Calculated properties

Task: estimate the DFT (r2SCAN) result for an O atom (bonded to 1 In, 1 Ga and 2 Zn; 2.96 Å from the defect) at an O vacancy holding one H (charge -1; as H on metal; the missing O was bonded to 2 Ga and 1 Zn; nearest metals Ga at 1.6 Å, Zn at 1.7 Å, Ga at 2.1 Å, Ga at 3.1 Å and Zn at 3.5 Å) in amorphous InGaZnO4 (cooled at 3 K/ps) (remark: not checked against measurements; a learned potential made the glass; it may ionize in a larger cell; metals trap two of the electrons, and in HSE06 such forms are almost never as stable as charge +1; without the cell's charged background, about 0.2 eV higher per unit of positive charge; with the core hole its sign may differ).
Answer: initial-state O 1s core-level shift (CLS) from the mean O binding energy in the defect-free film 0.14 eV and initial-state ΔBE(O 1s) vs. the same atom without the defect -0.05 eV

Task: estimate the DFT (r2SCAN) result for an O atom (bonded to 2 In and 2 Zn; 3.03 Å from the defect) at an O vacancy holding one H (charge +1; as H on metal; the missing O was bonded to 1 In and 3 Zn; nearest metals Zn at 2.0 Å, Zn at 2.0 Å, In at 2.4 Å, Zn at 2.4 Å and Zn at 3.2 Å) in In-Zn-O in the amorphous phase (In:Zn at. ratio 1:3) (remark: not checked against measurements; a learned potential made the glass; without the cell's charged background, about 0.2 eV higher per unit of positive charge; with the core hole its sign may differ).
Answer: initial-state O 1s core-level shift (CLS) from the mean O binding energy in the defect-free film 0.25 eV and initial-state ΔBE(O 1s) vs. the same atom without the defect 0.17 eV

Task: estimate the DFT (r2SCAN) result for an O atom (bonded to 4 In; to 3 In without the defect; 3.57 Å from the defect) at an O vacancy (charge 0; the missing O was bonded to 3 In and 1 Ga; nearest metals In at 1.9 Å, In at 2.2 Å, In at 2.5 Å, Ga at 3.1 Å and Ga at 3.5 Å) in In-Ga-O in the amorphous phase (In:Ga at. ratio 3:1) (remark: not checked against measurements; a learned potential made the glass; it may ionize in a larger cell; includes a lasting rearrangement of the glass; with the core hole its sign may differ).
Answer: initial-state O 1s core-level shift (CLS) from the mean O binding energy in the defect-free film -0.15 eV and initial-state ΔBE(O 1s) vs. the same atom without the defect -0.03 eV

Q: What does DFT (r2SCAN) give for an O atom (bonded to 4 In; 3.44 Å from the defect) at an O vacancy holding one H (charge -1; as H on metal; the missing O was bonded to 3 In; nearest metals In at 1.9 Å, In at 2.2 Å, In at 2.4 Å, In at 2.5 Å and Ga at 3.6 Å) in a-InGaZnO (In:Ga:Zn = 5:1:6) (remark: not checked against measurements; a learned potential made the glass; it may ionize in a larger cell; metals trap two of the electrons, and in HSE06 such forms are almost never as stable as charge +1; includes a lasting rearrangement of the glass; without the cell's charged background, about 0.2 eV higher per unit of positive charge; with the core hole its sign may differ)?
A: The initial-state O 1s core-level shift (CLS) from the mean O binding energy in the defect-free film is 0.43 eV and the initial-state ΔBE(O 1s) vs. the same atom without the defect is -0.23 eV.

Task: estimate the DFT (r2SCAN) result for an O atom (bonded to 1 In and 2 Ga; 2.24 Å from the defect) at interstitial H (charge -1; as a hydroxyl; nearest metals Ga at 2.5 Å, Zn at 2.7 Å, In at 2.8 Å, Ga at 3.4 Å and Zn at 3.6 Å) in a-InGaZnO (In:Ga:Zn = 1:1:4) (remark: not checked against measurements; a learned potential made the glass; metals trap two of the electrons, and in HSE06 such forms are almost never as stable as charge +1; includes a lasting rearrangement of the glass; without the cell's charged background, about 0.2 eV higher per unit of positive charge; with the core hole its sign may differ).
Answer: initial-state O 1s core-level shift (CLS) from the mean O binding energy in the defect-free film 0.28 eV and initial-state ΔBE(O 1s) vs. the same atom without the defect 0.39 eV

Q: What does DFT (r2SCAN) give for an O atom (bonded to 3 Ga; 3.53 Å from the defect) at interstitial H (charge -1; as a hydroxyl; nearest metals Ga at 2.3 Å, Zn at 2.8 Å, Ga at 3.0 Å, Ga at 3.1 Å and Ga at 3.1 Å) in amorphous Ga-Zn oxide (Ga:Zn = 5:1) (remark: not checked against measurements; a learned potential made the glass; metals trap two of the electrons, and in HSE06 such forms are almost never as stable as charge +1; without the cell's charged background, about 0.2 eV higher per unit of positive charge; with the core hole its sign may differ)?
A: The initial-state O 1s core-level shift (CLS) from the mean O binding energy in the defect-free film is -0.23 eV and the initial-state ΔBE(O 1s) vs. the same atom without the defect is 0.03 eV.

Q: What does DFT (r2SCAN) give for an O atom (bonded to 2 In and 1 Ga; 3.06 Å from the defect) at interstitial H (charge -1; as a hydroxyl; nearest metals Ga at 2.5 Å, In at 2.5 Å, Ga at 2.5 Å, Ga at 2.8 Å and In at 2.9 Å) in In-Ga-O in the amorphous phase (In:Ga at. ratio 1:5) (remark: not checked against measurements; a learned potential made the glass; metals trap two of the electrons, and in HSE06 such forms are almost never as stable as charge +1; without the cell's charged background, about 0.2 eV higher per unit of positive charge; with the core hole its sign may differ)?
A: The initial-state O 1s core-level shift (CLS) from the mean O binding energy in the defect-free film is -0.21 eV and the initial-state ΔBE(O 1s) vs. the same atom without the defect is -0.04 eV.

Q: What does DFT (r2SCAN) give for an O atom (bonded to 1 In and 2 Ga; 2.95 Å from the defect) at an O vacancy (charge 0; the missing O was bonded to 1 In, 1 Ga and 1 Zn; nearest metals Ga at 1.6 Å, Zn at 1.8 Å, In at 2.0 Å, Zn at 3.4 Å and Ga at 3.5 Å) in a-InGaZnO (In:Ga:Zn = 1:2:1) (remark: not checked against measurements; a learned potential made the glass; with the core hole its sign may differ)?
A: The initial-state O 1s core-level shift (CLS) from the mean O binding energy in the defect-free film is -0.11 eV and the initial-state ΔBE(O 1s) vs. the same atom without the defect is -0.04 eV.

Task: estimate the DFT (r2SCAN) result for an O atom (bonded to 2 In and 1 Ga; 3.66 Å from the defect) at interstitial H (charge -1; as a hydroxyl; nearest metals Ga at 2.4 Å, Zn at 2.5 Å, In at 3.1 Å, Ga at 3.4 Å and Zn at 3.7 Å) in a-InGaZnO (In:Ga:Zn = 1:3:2) (remark: not checked against measurements; a learned potential made the glass; it may ionize in a larger cell; metals trap two of the electrons, and in HSE06 such forms are almost never as stable as charge +1; without the cell's charged background, about 0.2 eV higher per unit of positive charge; with the core hole its sign may differ).
Answer: initial-state O 1s core-level shift (CLS) from the mean O binding energy in the defect-free film -0.26 eV and initial-state ΔBE(O 1s) vs. the same atom without the defect 0.13 eV

Q: What does DFT (r2SCAN) give for an O atom (bonded to 3 Ga; 2.48 Å from the defect) at an O vacancy (charge +2; the missing O was bonded to 3 Ga; nearest metals Ga at 2.3 Å, Ga at 2.4 Å, Ga at 2.7 Å, Ga at 3.0 Å and Ga at 3.3 Å) in a-Ga₂O₃ (remark: not checked against measurements; a learned potential made the glass; without the cell's charged background, about 0.2 eV higher per unit of positive charge; with the core hole its sign may differ)?
A: The initial-state O 1s core-level shift (CLS) from the mean O binding energy in the defect-free film is 0.49 eV and the initial-state ΔBE(O 1s) vs. the same atom without the defect is 0.27 eV.

Q: What does DFT (r2SCAN) give for an O atom (bonded to 3 In; 2.89 Å from the defect) at interstitial H (charge +1; as a hydroxyl; nearest metals Zn at 2.4 Å, In at 2.4 Å, In at 2.7 Å, In at 2.8 Å and In at 3.0 Å) in amorphous In-Ga-Zn oxide (In:Ga:Zn = 4:2:3) (remark: not checked against measurements; a learned potential made the glass; without the cell's charged background, about 0.2 eV higher per unit of positive charge; with the core hole its sign may differ)?
A: The initial-state O 1s core-level shift (CLS) from the mean O binding energy in the defect-free film is -0.30 eV and the initial-state ΔBE(O 1s) vs. the same atom without the defect is 0.18 eV.

Q: What does DFT (r2SCAN) give for an O atom (bonded to 1 In, 1 Ga and 1 Zn; 2.53 Å from the defect) at an O vacancy (charge 0; the missing O was bonded to 1 In, 1 Ga and 1 Zn; nearest metals Ga at 1.4 Å, In at 1.8 Å, Zn at 2.4 Å, Zn at 3.2 Å and Zn at 3.3 Å) in a-InGaZnO (In:Ga:Zn = 1:1:2) (remark: not checked against measurements; a learned potential made the glass; with the core hole its sign may differ)?
A: The initial-state O 1s core-level shift (CLS) from the mean O binding energy in the defect-free film is -0.26 eV and the initial-state ΔBE(O 1s) vs. the same atom without the defect is 0.07 eV.

Task: estimate the DFT (r2SCAN) result for an O atom (bonded to 4 In; 2.74 Å from the defect) at an O vacancy holding one H (charge -1; as H on metal; the missing O was bonded to 3 In and 1 Ga; nearest metals In at 1.6 Å, In at 1.7 Å, In at 2.5 Å, In at 3.3 Å and In at 3.4 Å) in a-InGaZnO (In:Ga:Zn = 4:1:1) (remark: not checked against measurements; a learned potential made the glass; it may ionize in a larger cell; metals trap two of the electrons, and in HSE06 such forms are almost never as stable as charge +1; without the cell's charged background, about 0.2 eV higher per unit of positive charge; with the core hole its sign may differ).
Answer: initial-state O 1s core-level shift (CLS) from the mean O binding energy in the defect-free film 0.21 eV and initial-state ΔBE(O 1s) vs. the same atom without the defect 0.39 eV

Q: What does DFT (r2SCAN) give for an O atom (bonded to 3 Zn; 2.81 Å from the defect) at an O vacancy holding two H (charge 0; as two H on metals; the missing O was bonded to 4 In; nearest metals In at 2.3 Å, In at 2.6 Å, In at 2.6 Å, In at 2.8 Å and Zn at 3.0 Å) in In-Zn-O in the amorphous phase (In:Zn at. ratio 1:2) (remark: not checked against measurements; a learned potential made the glass; with the core hole its sign may differ)?
A: The initial-state O 1s core-level shift (CLS) from the mean O binding energy in the defect-free film is -0.79 eV and the initial-state ΔBE(O 1s) vs. the same atom without the defect is -0.20 eV.

Task: estimate the DFT (r2SCAN) result for an O atom (bonded to 3 Ga; 2.20 Å from the defect) at interstitial H (charge -1; as a hydroxyl; nearest metals In at 2.7 Å, In at 2.7 Å, Ga at 2.9 Å, In at 3.0 Å and In at 3.0 Å) in In-Ga-O in the amorphous phase (In:Ga at. ratio 1:1) (remark: not checked against measurements; a learned potential made the glass; metals trap two of the electrons, and in HSE06 such forms are almost never as stable as charge +1; without the cell's charged background, about 0.2 eV higher per unit of positive charge; with the core hole its sign may differ).
Answer: initial-state O 1s core-level shift (CLS) from the mean O binding energy in the defect-free film 0.12 eV and initial-state ΔBE(O 1s) vs. the same atom without the defect 0.18 eV

Task: estimate the DFT (r2SCAN) result for an O atom (bonded to 3 In and 1 Ga; 3.91 Å from the defect) at an O vacancy holding one H (charge -1; as H on metal; the missing O was bonded to 3 In and 1 Ga; nearest metals Ga at 2.0 Å, In at 2.3 Å, In at 2.3 Å, In at 2.8 Å and Zn at 3.5 Å) in a-InGaZnO (In:Ga:Zn = 3:2:1) (remark: not checked against measurements; a learned potential made the glass; it may ionize in a larger cell; metals trap two of the electrons, and in HSE06 such forms are almost never as stable as charge +1; includes a lasting rearrangement of the glass; without the cell's charged background, about 0.2 eV higher per unit of positive charge; with the core hole its sign may differ).
Answer: initial-state O 1s core-level shift (CLS) from the mean O binding energy in the defect-free film 0.28 eV and initial-state ΔBE(O 1s) vs. the same atom without the defect 0.09 eV

Q: What does DFT (r2SCAN) give for an O atom (bonded to 1 Ga and 2 Zn; 3.55 Å from the defect) at an O vacancy (charge +2; the missing O was bonded to 1 Ga and 2 Zn; nearest metals Ga at 1.8 Å, Zn at 2.6 Å, Zn at 3.0 Å, Zn at 3.3 Å and Zn at 3.5 Å) in a-InGaZnO (In:Ga:Zn = 1:3:6) (remark: not checked against measurements; a learned potential made the glass; includes a lasting rearrangement of the glass; without the cell's charged background, about 0.2 eV higher per unit of positive charge; with the core hole its sign may differ)?
A: The initial-state O 1s core-level shift (CLS) from the mean O binding energy in the defect-free film is -0.34 eV and the initial-state ΔBE(O 1s) vs. the same atom without the defect is 0.09 eV.